Calculated properties

* Au4 In2 Sr3 [C2/m]: DFT (r2SCAN) absorption of a small sphere in water (400 to 700 nm) 28 μm²/μm³, absorption of a small sphere in water (700 to 1350 nm) 6.9 μm²/μm³
* S3 Ti1 [Cmcm]: r²SCAN+rVV10 field gradient Vzz (Ti) -0.157 ×10²¹ V/m², field gradient's asymmetry (Ti) 0.17, quadrupole coupling size (Ti) 0.935 MHz, highest NQR line (Ti) 0.200 MHz
* hexagonal Cu<sub>3</sub>P: DFT (r2SCAN) formation energy -0.04 eV/atom; vs experiment: formation enthalpy = -36.2 kcal/mol (298 K)
* NiCuZnAl [P4mm]: DFT (r2SCAN) interband ε2 (3 eV) 12, interband ε2 (5 eV) 8.9
* Na2Ce(CO3)(PO4) [P21/m]: r²SCAN+U electrons per atom (filled shells, Ce 5d) 1.1, band centre from the valence band top (filled shells, Ce 5d) -5.52 eV, electrons per atom (filled shells, Ce 4f) 1.2, band centre from the valence band top (filled shells, Ce 4f) -0.32 eV, electrons per atom (filled shells, C 2p) 1.4, band centre from the valence band top (filled shells, C 2p) -7.43 eV
* ordered Zr<sub>0.5</sub>Ti<sub>0.5</sub>Sb<sub>0.5</sub>As<sub>0.5</sub> [P-3m1]: DFT (r2SCAN) reflectance (450 nm) 48 %, reflectance (550 nm) 47 %, reflectance (633 nm) 50 %, reflectance (650 nm) 50 %
* LaFe<sub>4</sub>Cm<sub>3</sub>O<sub>12</sub> [Pm]: r²SCAN+U electron mass (along c) 5.2 m_e, electron mass (along b) 17 m_e, electron mass (along a) 30 m_e
* Cu1 Se5 Y6 [C2/m]: DFT (r2SCAN) reflectance (450 nm) 21 %, reflectance (550 nm) 31 %, reflectance (633 nm) 40 %, reflectance (650 nm) 42 %